Relaxed structures from a DFT study of these cases:
- MoCl5 adsorbed on a full inhibitor layer of phenol (bound by phenol → C6H5O* + H*; 1.7 per nm²) on amorphous Si3N4 with 4.3 NH2 and 4.3 NH per nm²
- the reaction N-H* + MoCl5 → N-MoCl4* + HCl at a full inhibitor layer of phenol (bound by phenol → C6H5O* + H*; 1.7 per nm²) on amorphous Si3N4 with 4.3 NH2 and 4.3 NH per nm²
- the reaction [C6H5O]* + MoCl5 → Cl* + [C6H5O]MoCl4 at a full inhibitor layer of phenol (bound by phenol → C6H5O* + H*; 1.7 per nm²) on amorphous Si3N4 with 4.3 NH2 and 4.3 NH per nm²
- MoCl5 adsorbed on a full inhibitor layer of phenol (bound by phenol → C6H5O* + H*; 1.7 per nm²), less one molecule per cell, on amorphous Si3N4 with 4.3 NH2 and 4.3 NH per nm²
- the reaction N-H* + MoCl5 → N-MoCl4* + HCl at a full inhibitor layer of phenol (bound by phenol → C6H5O* + H*; 1.7 per nm²), less one molecule per cell, on amorphous Si3N4 with 4.3 NH2 and 4.3 NH per nm²
- the reaction [C6H5O]* + MoCl5 → Cl* + [C6H5O]MoCl4 at a full inhibitor layer of phenol (bound by phenol → C6H5O* + H*; 1.7 per nm²), less one molecule per cell, on amorphous Si3N4 with 4.3 NH2 and 4.3 NH per nm²

They can include metastable forms and reference structures, such as a clean host or a free molecule. Learned potentials proposed many of the starting structures, and made any amorphous part.

A slab (C12Cl5H40MoN46O2Si31, net moment 1 μB), relaxed in r2SCAN+rVV10 with the first 39 atoms held:
137
Lattice="10.7284 0 0 0.5929 10.8538 0 0 0 27.5" pbc="T T F"
H 2.188 4.547 6
H 5.754 2.33 6.18
H 10.494 4.261 6.169
H 3.997 7.335 6.398
H 6.981 8.052 6.417
H 3.483 2.948 6.589
H 6.258 10.457 6.727
H 5.228 4.859 6.786
Si 1.007 4.577 6.898
H 1.956 8.568 7.009
H 10.335 1.802 7.178
N 3.734 6.919 7.282
Si 5.192 1.868 7.478
N 3.711 2.662 7.536
N 8.811 6.255 7.483
H 2.967 10.382 7.474
N 5.474 0.144 7.553
H 8.732 0.884 7.605
H 11.187 8.916 7.608
N 0.959 6.191 7.706
Si 7.428 7.49 7.714
N 8.138 0.096 7.828
Si 4.791 5.75 7.882
Si 2.231 7.385 7.867
N 10.335 8.554 8.019
N 1.193 3.546 8.275
Si 10.277 6.88 8.401
N 3.258 10.443 8.433
Si 10.619 2.415 8.501
N 6.178 6.616 8.522
Si 6.697 0.455 8.707
N 6.376 2.136 8.839
Si 2.889 3.427 8.774
Si 9.291 9.658 8.783
Si 8.696 4.95 8.914
N 7.897 8.588 8.904
N 9.094 3.269 8.985
N 3.942 4.813 9.137
N 2.371 7.853 9.543
N 0.521 1.156 9.54
Si 2.233 0.787 9.609
Si 3.476 9.244 9.616
Si 7.535 3.026 9.8
N 9.79 5.96 9.789
N 7.255 4.731 9.862
N 3.079 2.227 9.993
Si 6.625 8.903 10.044
N 4.954 8.61 10.073
Si 6.429 6.186 10.222
N 7.012 10.532 10.343
N 9.522 10.681 10.286
Si 10.438 0.339 10.842
Si 3.951 5.008 10.85
N 3.323 10.516 10.805
Si 1.97 6.993 11.109
N 7.042 7.582 11.099
N 2.322 5.27 11.283
N 5.027 6.222 11.269
N 0.846 9.656 11.295
N 8.065 2.57 11.376
Si 10.048 5.738 11.449
H 1.846 9.621 11.403
Si 8.324 10.444 11.501
N 4.626 3.673 11.617
Si 4.645 7.867 11.649
Si 3.619 2.346 11.654
N 0.391 7.038 11.733
N 10.573 4.139 11.846
H 7.308 2.654 12.05
N 2.976 7.894 12.212
N 10.475 1.311 12.279
Si 9.546 2.792 12.297
Si 10.678 8.613 12.299
N 8.994 8.936 12.26
Si 4.145 10.546 12.31
N 4.498 1.085 12.4
H 5.244 3.808 12.412
Si 1.487 4.174 12.418
N 8.705 6.034 12.494
Si 7.995 7.568 12.492
N 2.169 2.57 12.575
N 5.161 9.173 12.694
N 7.226 0.35 12.955
Si 1.217 1.248 13.295
H 8.761 5.551 13.382
N 2.772 10.609 13.374
Si 5.805 1.132 13.509
Si 2.392 8.921 13.6
H 5.077 9.017 13.697
H 8.367 10.85 13.736
N 0.722 8.748 13.837
N 6.124 2.758 13.922
N 9.058 3.059 13.942
N 1.474 4.732 14.035
H 7.092 3.022 14.134
H 6.35 7.172 14.131
N 7.206 7.724 14.109
H 1.184 5.677 14.242
H 6.912 8.698 14.195
H 9.542 3.82 14.409
H 9.164 2.237 14.528
H 5.486 3.227 14.551
H 2.246 4.48 14.634
H 11.125 8.15 14.589
O 5.38 0.239 14.853
N 0.781 1.556 14.925
O 3.255 8.459 14.929
H 4.429 6.135 14.971
H 0.608 2.524 15.164
H 1.44 1.174 15.59
Cl 9.911 6.295 15.596
C 3.701 6.272 15.762
C 2.971 7.456 15.815
Cl 8.959 9.399 15.917
Cl 6.923 5.317 15.959
H 3.691 10.609 15.955
C 4.983 0.745 16.063
Mo 7.937 7.376 16.291
C 3.718 0.418 16.545
H 6.836 1.756 16.46
H 4.059 4.361 16.682
C 3.475 5.276 16.708
C 5.84 1.537 16.826
C 2.012 7.647 16.8
H 1.456 8.578 16.833
Cl 5.924 8.301 16.875
C 2.506 5.453 17.688
C 1.775 6.637 17.728
C 3.303 0.911 17.776
C 5.41 2.031 18.052
H 2.321 0.645 18.154
H 2.324 4.674 18.416
C 4.139 1.73 18.528
H 1.014 6.781 18.485
Cl 8.55 7.156 18.467
H 6.078 2.651 18.638
H 3.812 2.112 19.487

A slab (C12Cl5H40MoN46O2Si31, net moment 1 μB), relaxed in r2SCAN+rVV10 with the first 39 atoms held:
137
Lattice="10.7284 0 0 0.5929 10.8538 0 0 0 27.5" pbc="T T F"
H 2.188 4.547 6
H 5.754 2.33 6.18
H 10.494 4.261 6.169
H 3.997 7.335 6.398
H 6.981 8.052 6.417
H 3.483 2.948 6.589
H 6.258 10.457 6.727
H 5.228 4.859 6.786
Si 1.007 4.577 6.898
H 1.956 8.568 7.009
H 10.335 1.802 7.178
N 3.734 6.919 7.282
Si 5.192 1.868 7.478
N 3.711 2.662 7.536
N 8.811 6.255 7.483
H 2.967 10.382 7.474
N 5.474 0.144 7.553
H 8.732 0.884 7.605
H 11.187 8.916 7.608
N 0.959 6.191 7.706
Si 7.428 7.49 7.714
N 8.138 0.096 7.828
Si 4.791 5.75 7.882
Si 2.231 7.385 7.867
N 10.335 8.554 8.019
N 1.193 3.546 8.275
Si 10.277 6.88 8.401
N 3.258 10.443 8.433
Si 10.619 2.415 8.501
N 6.178 6.616 8.522
Si 6.697 0.455 8.707
N 6.376 2.136 8.839
Si 2.889 3.427 8.774
Si 9.291 9.658 8.783
Si 8.696 4.95 8.914
N 7.897 8.588 8.904
N 9.094 3.269 8.985
N 3.942 4.813 9.137
N 2.371 7.853 9.543
Si 2.232 0.785 9.616
N 0.52 1.171 9.563
Si 3.472 9.243 9.622
Si 7.533 3.028 9.789
N 9.799 5.953 9.78
N 7.262 4.734 9.872
N 3.073 2.231 10.005
Si 6.617 8.904 10.04
N 4.947 8.606 10.062
Si 6.431 6.193 10.22
N 7.007 10.533 10.334
N 9.516 10.698 10.282
Si 10.432 0.334 10.848
N 3.314 10.516 10.818
Si 3.965 4.992 10.85
Si 1.989 6.988 11.098
N 7.011 7.595 11.113
N 8.087 2.546 11.343
N 2.341 5.259 11.302
N 5.03 6.207 11.258
N 0.838 9.652 11.276
Si 10.057 5.745 11.441
H 1.833 9.624 11.421
Si 8.318 10.435 11.492
N 4.644 3.655 11.623
Si 3.625 2.337 11.663
N 0.41 7.038 11.697
Si 4.687 7.855 11.653
N 10.581 4.126 11.807
H 7.34 2.46 12.022
N 2.988 7.884 12.204
N 9.002 8.934 12.229
N 10.475 1.3 12.326
Si 9.548 2.8 12.265
Si 10.678 8.593 12.281
Si 4.126 10.528 12.329
N 4.472 1.073 12.424
H 5.215 3.822 12.446
Si 1.476 4.184 12.415
N 8.777 6.079 12.526
Si 7.97 7.582 12.524
N 2.175 2.578 12.608
N 5.167 9.182 12.67
N 7.214 0.382 12.925
H 8.411 5.324 13.092
Si 1.227 1.244 13.287
N 2.742 10.594 13.412
Si 5.772 1.083 13.538
Si 2.413 8.854 13.608
H 7.824 0.116 13.696
H 5.224 9.011 13.667
N 0.735 8.589 13.834
N 9.014 3.17 13.864
N 1.358 4.759 14.041
N 6.071 2.677 14.059
N 7.177 7.647 14.052
H 7.015 3.03 14.186
H 0.921 5.668 14.165
H 9.593 3.842 14.353
H 6.984 8.575 14.405
H 8.873 2.382 14.486
H 2.21 4.76 14.592
H 11.061 9.159 14.574
H 5.413 3.15 14.661
O 5.273 0.112 14.796
H 5.277 6.705 14.839
H 7.661 7.126 14.773
O 3.331 8.403 14.894
N 0.978 1.795 15.014
H 0.794 2.808 14.96
H 1.936 1.752 15.372
C 4.458 6.404 15.483
C 3.331 7.216 15.573
Cl 9.681 10.834 15.627
C 5.37 0.267 16.15
H 4.198 2.067 16.245
H 5.432 4.645 16.233
C 4.529 5.249 16.252
C 2.263 6.86 16.395
H 1.389 7.495 16.443
H 7.113 9.325 16.369
C 4.763 1.331 16.808
Cl 1.999 10.245 16.764
Cl 9.485 3.092 16.885
C 6.651 10.157 16.883
Mo 10.66 1.1 16.993
C 3.473 4.888 17.082
C 2.339 5.689 17.141
H 3.533 3.995 17.687
H 1.508 5.402 17.775
C 4.878 1.443 18.19
Cl 1.557 2.236 18.191
C 6.755 10.273 18.263
H 4.41 2.274 18.701
H 7.299 9.52 18.82
Cl 9.594 0.381 18.852
C 5.579 0.494 18.922
H 5.665 0.589 19.997

A slab (C12Cl5H40MoN46O2Si31, net moment 1 μB), relaxed in r2SCAN+rVV10 with the first 39 atoms held:
137
Lattice="10.7284 0 0 0.5929 10.8538 0 0 0 27.5" pbc="T T F"
H 2.188 4.547 6
H 5.754 2.33 6.18
H 10.494 4.261 6.169
H 3.997 7.335 6.398
H 6.981 8.052 6.417
H 3.483 2.948 6.589
H 6.258 10.457 6.727
H 5.228 4.859 6.786
Si 1.007 4.577 6.898
H 1.956 8.568 7.009
H 10.335 1.802 7.178
N 3.734 6.919 7.282
Si 5.192 1.868 7.478
N 3.711 2.662 7.536
N 8.811 6.255 7.483
H 2.967 10.382 7.474
N 5.474 0.144 7.553
H 8.732 0.884 7.605
H 11.187 8.916 7.608
N 0.959 6.191 7.706
Si 7.428 7.49 7.714
N 8.138 0.096 7.828
Si 4.791 5.75 7.882
Si 2.231 7.385 7.867
N 10.335 8.554 8.019
N 1.193 3.546 8.275
Si 10.277 6.88 8.401
N 3.258 10.443 8.433
Si 10.619 2.415 8.501
N 6.178 6.616 8.522
Si 6.697 0.455 8.707
N 6.376 2.136 8.839
Si 2.889 3.427 8.774
Si 9.291 9.658 8.783
Si 8.696 4.95 8.914
N 7.897 8.588 8.904
N 9.094 3.269 8.985
N 3.942 4.813 9.137
N 2.371 7.853 9.543
N 0.521 1.158 9.542
Si 2.233 0.787 9.609
Si 3.474 9.245 9.617
Si 7.536 3.027 9.802
N 9.793 5.956 9.79
N 7.255 4.731 9.861
N 3.076 2.228 9.995
Si 6.624 8.903 10.043
N 4.953 8.612 10.072
Si 6.429 6.186 10.221
N 7.012 10.532 10.341
N 9.52 10.687 10.286
Si 10.436 0.342 10.844
Si 3.95 5.009 10.85
N 3.319 10.517 10.806
Si 1.967 6.992 11.105
N 7.043 7.58 11.095
N 2.321 5.269 11.28
N 5.027 6.223 11.267
N 0.841 9.658 11.294
N 8.068 2.575 11.381
H 1.842 9.618 11.4
Si 10.048 5.739 11.453
Si 8.323 10.445 11.5
N 4.625 3.673 11.616
Si 4.641 7.866 11.646
Si 3.617 2.346 11.655
N 0.391 7.04 11.732
N 10.579 4.146 11.873
H 7.311 2.671 12.054
N 2.972 7.901 12.197
N 10.476 1.313 12.283
Si 9.549 2.795 12.306
Si 10.675 8.614 12.297
N 8.991 8.936 12.26
Si 4.14 10.544 12.311
N 4.495 1.083 12.399
H 5.237 3.813 12.416
Si 1.498 4.183 12.434
N 8.703 6.036 12.496
Si 7.991 7.568 12.49
N 2.17 2.572 12.582
N 5.154 9.17 12.695
N 7.224 0.346 12.955
Si 1.218 1.245 13.297
H 8.775 5.567 13.391
N 2.77 10.602 13.377
Si 5.802 1.127 13.507
Si 2.392 8.907 13.595
H 5.077 9.014 13.698
H 8.348 10.824 13.736
N 0.719 8.748 13.835
N 6.117 2.751 13.926
N 9.052 3.054 13.95
N 1.531 4.756 14.049
H 7.083 3.02 14.137
H 6.318 7.19 14.107
N 7.185 7.727 14.1
H 6.905 8.705 14.189
H 1.252 5.701 14.271
H 9.53 3.807 14.434
H 9.123 2.225 14.529
H 5.477 3.218 14.555
H 2.29 4.47 14.649
H 11.118 8.156 14.591
O 5.38 0.226 14.847
N 0.793 1.545 14.932
O 3.262 8.35 14.886
H 0.56 2.502 15.166
H 1.498 1.223 15.583
Cl 9.87 6.242 15.636
H 4.072 6.055 15.741
Cl 6.793 5.334 15.884
Cl 8.949 9.344 15.941
H 3.679 10.597 15.924
C 2.781 7.739 16.012
C 4.972 0.727 16.055
Mo 7.881 7.34 16.278
C 3.309 6.501 16.369
C 3.702 0.401 16.525
H 6.824 1.731 16.474
H 1.416 9.317 16.52
C 5.824 1.514 16.829
C 1.816 8.35 16.806
Cl 5.904 8.341 16.873
C 2.855 5.863 17.517
C 3.274 0.893 17.751
H 3.274 4.902 17.795
C 1.358 7.695 17.944
H 2.289 0.626 18.118
C 5.381 2.009 18.051
C 1.873 6.454 18.303
C 4.104 1.71 18.512
Cl 8.426 7.032 18.462
H 0.589 8.16 18.55
H 6.045 2.626 18.645
H 1.507 5.95 19.189
H 3.765 2.095 19.466

A slab (C12Cl5H40MoN46O2Si31, net moment 1 μB), relaxed in r2SCAN+rVV10 with the first 39 atoms held:
137
Lattice="10.7284 0 0 0.5929 10.8538 0 0 0 27.5" pbc="T T F"
H 2.188 4.547 6
H 5.754 2.33 6.18
H 10.494 4.261 6.169
H 3.997 7.335 6.398
H 6.981 8.052 6.417
H 3.483 2.948 6.589
H 6.258 10.457 6.727
H 5.228 4.859 6.786
Si 1.007 4.577 6.898
H 1.956 8.568 7.009
H 10.335 1.802 7.178
N 3.734 6.919 7.282
Si 5.192 1.868 7.478
N 3.711 2.662 7.536
N 8.811 6.255 7.483
H 2.967 10.382 7.474
N 5.474 0.144 7.553
H 8.732 0.884 7.605
H 11.187 8.916 7.608
N 0.959 6.191 7.706
Si 7.428 7.49 7.714
N 8.138 0.096 7.828
Si 4.791 5.75 7.882
Si 2.231 7.385 7.867
N 10.335 8.554 8.019
N 1.193 3.546 8.275
Si 10.277 6.88 8.401
N 3.258 10.443 8.433
Si 10.619 2.415 8.501
N 6.178 6.616 8.522
Si 6.697 0.455 8.707
N 6.376 2.136 8.839
Si 2.889 3.427 8.774
Si 9.291 9.658 8.783
Si 8.696 4.95 8.914
N 7.897 8.588 8.904
N 9.094 3.269 8.985
N 3.942 4.813 9.137
N 2.371 7.853 9.543
Si 2.235 0.78 9.614
N 0.521 1.161 9.559
Si 3.48 9.246 9.619
Si 7.532 3.029 9.794
N 9.807 5.955 9.785
N 7.264 4.737 9.873
N 3.09 2.219 9.979
N 4.951 8.595 10.03
Si 6.615 8.911 10.036
Si 6.427 6.195 10.216
N 7.018 10.534 10.338
N 9.531 10.659 10.298
Si 3.974 5.005 10.85
N 3.331 10.519 10.817
Si 10.441 0.32 10.854
Si 1.993 7.026 11.123
N 7.003 7.597 11.11
N 2.354 5.285 11.344
N 5.03 6.222 11.264
N 0.85 9.648 11.333
N 8.069 2.559 11.36
Si 10.06 5.749 11.444
H 1.85 9.617 11.453
Si 8.328 10.414 11.505
Si 3.669 2.343 11.617
N 4.678 3.661 11.563
Si 4.698 7.88 11.645
N 10.578 4.118 11.803
N 0.415 7.031 11.753
H 7.31 2.655 12.034
N 3.007 7.924 12.211
N 10.491 1.314 12.304
Si 9.539 2.783 12.269
Si 1.483 4.146 12.34
Si 10.671 8.6 12.332
N 8.983 8.9 12.288
Si 4.158 10.555 12.332
N 4.507 1.099 12.418
H 5.269 3.8 12.382
N 2.203 2.593 12.519
N 8.776 6.063 12.519
Si 7.936 7.548 12.533
N 5.165 9.207 12.648
N 7.262 0.368 12.937
H 8.453 5.332 13.139
Si 1.264 1.298 13.242
N 2.766 10.653 13.391
Si 5.844 1.179 13.483
H 5.727 9.141 13.491
Si 2.441 8.929 13.618
H 8.334 10.793 13.724
N 6.17 2.818 13.81
N 9.045 3.139 13.885
N 0.748 8.744 13.862
N 1.323 4.716 14.029
N 7.023 7.617 13.996
H 7.103 3.127 14.062
H 1.128 5.726 14.072
H 6.193 7.036 14.059
H 5.474 3.296 14.378
H 9.604 3.79 14.42
H 8.79 2.367 14.49
H 0.453 8.173 14.648
H 7.575 7.441 14.831
O 5.401 0.388 14.879
N 1.032 1.936 14.891
O 3.294 8.382 14.903
H 10.804 1.907 15.235
Cl 4.021 4.596 15.318
H 7.99 9.634 15.447
H 1.567 1.341 15.524
Mo 1.702 4.204 15.808
C 6.259 0.524 15.951
C 3.442 8.994 16.119
C 7.899 10.475 16.127
H 1.429 9.746 16.237
H 5.472 8.347 16.258
H 5.257 2.262 16.698
Cl 9.096 7.188 16.701
C 2.392 9.677 16.732
C 6.085 1.579 16.841
Cl 10.24 3.945 16.766
H 9.547 5.955 16.76
Cl 1.754 6.223 16.823
C 4.671 8.877 16.757
C 8.79 10.651 17.182
Cl 2.526 2.697 17.343
H 9.601 9.945 17.32
C 6.976 1.741 17.894
C 4.852 9.45 18.007
C 2.584 10.237 17.99
C 8.04 0.859 18.064
H 5.818 9.37 18.493
H 1.766 10.765 18.467
H 6.84 2.568 18.581
C 3.812 10.131 18.631
H 8.736 0.997 18.882
H 3.958 10.576 19.606

A slab (C12Cl4H39MoN46O2Si31, net moment 1 μB), relaxed in r2SCAN+rVV10 with the first 39 atoms held:
135
Lattice="10.7284 0 0 0.5929 10.8538 0 0 0 27.5" pbc="T T F"
H 2.188 4.547 6
H 5.754 2.33 6.18
H 10.494 4.261 6.169
H 3.997 7.335 6.398
H 6.981 8.052 6.417
H 3.483 2.948 6.589
H 6.258 10.457 6.727
H 5.228 4.859 6.786
Si 1.007 4.577 6.898
H 1.956 8.568 7.009
H 10.335 1.802 7.178
N 3.734 6.919 7.282
Si 5.192 1.868 7.478
N 3.711 2.662 7.536
N 8.811 6.255 7.483
H 2.967 10.382 7.474
N 5.474 0.144 7.553
H 8.732 0.884 7.605
H 11.187 8.916 7.608
N 0.959 6.191 7.706
Si 7.428 7.49 7.714
N 8.138 0.096 7.828
Si 4.791 5.75 7.882
Si 2.231 7.385 7.867
N 10.335 8.554 8.019
N 1.193 3.546 8.275
Si 10.277 6.88 8.401
N 3.258 10.443 8.433
Si 10.619 2.415 8.501
N 6.178 6.616 8.522
Si 6.697 0.455 8.707
N 6.376 2.136 8.839
Si 2.889 3.427 8.774
Si 9.291 9.658 8.783
Si 8.696 4.95 8.914
N 7.897 8.588 8.904
N 9.094 3.269 8.985
N 3.942 4.813 9.137
N 2.371 7.853 9.543
Si 2.234 0.78 9.613
N 0.52 1.16 9.559
Si 3.481 9.245 9.618
Si 7.531 3.029 9.793
N 9.806 5.957 9.783
N 7.265 4.737 9.874
N 3.091 2.218 9.978
N 4.953 8.595 10.033
Si 6.618 8.91 10.039
Si 6.426 6.194 10.215
N 7.018 10.534 10.341
N 9.529 10.655 10.302
N 3.332 10.517 10.815
Si 10.44 0.321 10.856
Si 3.974 5.005 10.851
Si 1.993 7.025 11.123
N 7.01 7.592 11.109
N 2.353 5.285 11.342
N 5.03 6.223 11.265
N 0.849 9.649 11.337
N 8.067 2.555 11.358
Si 10.063 5.746 11.44
H 1.849 9.616 11.452
Si 8.325 10.417 11.511
Si 3.67 2.344 11.616
N 4.681 3.661 11.563
Si 4.695 7.879 11.645
N 10.578 4.113 11.786
N 0.415 7.032 11.751
H 7.309 2.643 12.033
N 3.007 7.924 12.211
N 10.491 1.315 12.305
Si 9.538 2.784 12.267
Si 1.481 4.144 12.338
Si 10.671 8.6 12.333
N 8.98 8.9 12.3
Si 4.159 10.556 12.328
N 4.507 1.1 12.416
H 5.254 3.805 12.394
N 2.204 2.593 12.518
N 8.79 6.063 12.528
Si 7.939 7.54 12.532
N 5.172 9.207 12.644
N 7.259 0.374 12.944
H 8.437 5.314 13.111
Si 1.266 1.301 13.241
N 2.767 10.655 13.385
Si 5.835 1.179 13.492
H 5.689 9.139 13.515
Si 2.444 8.932 13.614
H 8.331 10.798 13.731
N 6.147 2.814 13.844
N 9.035 3.146 13.878
N 0.751 8.741 13.864
N 1.281 4.706 14.016
H 6.172 7.016 14.035
N 7.02 7.575 14.001
H 7.078 3.135 14.084
H 0.998 5.692 14.055
H 5.446 3.294 14.406
H 9.598 3.785 14.422
H 8.774 2.371 14.476
H 0.495 8.124 14.627
H 7.554 7.343 14.831
O 5.38 0.365 14.87
N 1.035 1.933 14.891
O 3.304 8.402 14.9
H 10.81 1.905 15.244
Cl 3.977 4.686 15.285
H 7.859 9.491 15.385
H 1.576 1.341 15.523
Mo 1.645 4.203 15.803
C 6.247 0.43 15.941
C 3.425 9.012 16.119
C 7.824 10.309 16.094
H 1.429 9.816 16.176
H 5.429 8.311 16.321
H 5.361 2.214 16.731
Cl 1.586 6.284 16.721
C 2.376 9.726 16.698
Cl 10.243 3.869 16.766
C 4.63 8.868 16.794
C 6.141 1.473 16.857
C 8.715 10.389 17.161
Cl 2.587 2.745 17.314
H 9.475 9.625 17.282
C 7.036 1.541 17.917
C 4.793 9.448 18.044
C 2.548 10.294 17.956
C 8.031 0.58 18.072
H 1.731 10.849 18.403
H 6.956 2.357 18.626
H 5.743 9.35 18.556
C 3.755 10.163 18.631
H 8.726 0.645 18.9
H 3.886 10.616 19.605

A slab (C12H40N46O2Si31), relaxed in r2SCAN+rVV10 with the first 39 atoms held:
131
Lattice="10.7284 0 0 0.5929 10.8538 0 0 0 27.5" pbc="T T F"
H 2.188 4.547 6
H 5.754 2.33 6.18
H 10.494 4.261 6.169
H 3.997 7.335 6.398
H 6.981 8.052 6.417
H 3.483 2.948 6.589
H 6.258 10.457 6.727
H 5.228 4.859 6.786
Si 1.007 4.577 6.898
H 1.956 8.568 7.009
H 10.335 1.802 7.178
N 3.734 6.919 7.282
Si 5.192 1.868 7.478
N 3.711 2.662 7.536
N 8.811 6.255 7.483
H 2.967 10.382 7.474
N 5.474 0.144 7.553
H 8.732 0.884 7.605
H 11.187 8.916 7.608
N 0.959 6.191 7.706
Si 7.428 7.49 7.714
N 8.138 0.096 7.828
Si 4.791 5.75 7.882
Si 2.231 7.385 7.867
N 10.335 8.554 8.019
N 1.193 3.546 8.275
Si 10.277 6.88 8.401
N 3.258 10.443 8.433
Si 10.619 2.415 8.501
N 6.178 6.616 8.522
Si 6.697 0.455 8.707
N 6.376 2.136 8.839
Si 2.889 3.427 8.774
Si 9.291 9.658 8.783
Si 8.696 4.95 8.914
N 7.897 8.588 8.904
N 9.094 3.269 8.985
N 3.942 4.813 9.137
N 2.371 7.853 9.543
Si 2.229 0.782 9.618
N 0.514 1.156 9.552
Si 3.475 9.244 9.615
Si 7.535 3.03 9.796
N 9.801 5.955 9.782
N 7.261 4.735 9.867
N 3.07 2.23 10.005
N 4.945 8.583 10.022
Si 6.608 8.903 10.03
Si 6.428 6.188 10.214
N 6.999 10.528 10.34
N 9.515 10.66 10.298
Si 3.96 4.998 10.85
N 3.324 10.512 10.815
Si 10.425 0.338 10.853
Si 1.985 7.003 11.101
N 7.006 7.592 11.108
N 8.112 2.576 11.348
N 2.335 5.274 11.294
N 5.035 6.207 11.268
N 0.839 9.662 11.322
Si 10.065 5.747 11.44
H 1.84 9.624 11.428
Si 8.31 10.412 11.496
N 4.632 3.662 11.629
Si 4.687 7.864 11.631
Si 3.609 2.346 11.668
N 0.404 7.046 11.722
N 10.592 4.142 11.828
H 7.401 2.277 12.001
N 2.998 7.898 12.195
N 10.475 1.312 12.3
Si 9.568 2.805 12.278
Si 10.667 8.607 12.304
N 8.974 8.924 12.301
Si 4.135 10.534 12.332
N 4.475 1.087 12.431
Si 1.492 4.19 12.42
H 5.2 3.821 12.456
N 8.777 6.075 12.517
Si 7.944 7.559 12.524
N 2.167 2.589 12.608
N 5.15 9.188 12.635
N 7.228 0.436 12.899
H 8.466 5.348 13.147
Si 1.218 1.246 13.309
N 2.754 10.597 13.395
Si 5.779 1.131 13.524
H 5.716 9.109 13.474
H 7.902 0.284 13.645
Si 2.427 8.886 13.591
N 0.731 8.72 13.849
N 9.073 3.145 13.92
N 1.437 4.813 14.042
N 7.047 7.659 14.002
N 6.108 2.715 14.075
H 7.076 3.038 14.132
H 1.189 5.794 14.107
H 6.317 6.973 14.151
H 9.651 3.868 14.337
H 9.128 2.343 14.54
H 2.279 4.668 14.585
H 0.465 8.048 14.559
O 5.271 0.218 14.825
N 0.796 1.577 14.944
H 5.563 3.061 14.852
H 7.587 7.748 14.851
O 3.241 8.258 14.888
H 0.7 2.557 15.183
H 8.204 9.88 15.205
H 1.414 1.129 15.608
C 5.968 0.162 15.999
H 1.441 9.862 16.056
C 7.792 10.363 16.083
C 3.275 8.739 16.16
H 5.112 7.717 16.542
C 2.278 9.567 16.679
C 4.341 8.348 16.968
C 5.42 0.755 17.133
H 4.448 1.228 17.054
H 9.436 9.828 17.347
C 8.474 10.327 17.294
C 2.362 9.998 17.999
C 6.105 0.706 18.338
C 4.408 8.778 18.284
C 7.34 0.071 18.426
H 1.583 10.643 18.393
C 3.421 9.606 18.809
H 5.247 8.477 18.9
H 5.667 1.163 19.218
H 7.872 0.039 19.368
H 3.479 9.944 19.836
